* HfNbN2 (P-6m2): r²SCAN density of states within about 0.2 eV of the Fermi level 0.416 states/eV per atom, mean Fermi velocity 3.456 10⁵ m/s
* Ga3SbN4 (#215), on the lattice of Ga3AlN4: LDA density of states within about 0.2 eV of the Fermi level 0.353 states/eV per atom
* Ni4MnCu3 (#139): PBEsol density of states within about 0.2 eV of the Fermi level 0.978 states/eV per atom, spin polarisation near the Fermi level -23.44 %, largest spin moment on one atom 3.241 μB
* AgInNF (#156): LDA density of states within about 0.2 eV of the Fermi level 0.471 states/eV per atom, mean Fermi velocity 3.658 10⁵ m/s
* CsZr2P2 (#139): PBEsol density of states within about 0.2 eV of the Fermi level 0.518 states/eV per atom
* Pd3NiGe2Si2 (#6): LDA density of states within about 0.2 eV of the Fermi level 0.321 states/eV per atom
* NbWIr6 (#187), +1% uniaxial strain along [0001]: WC density of states within about 0.2 eV of the Fermi level 0.459 states/eV per atom
* zinc-blende SnGe: PBEsol (remark: doubtful) density of states within about 0.2 eV of the Fermi level 0.068 states/eV per atom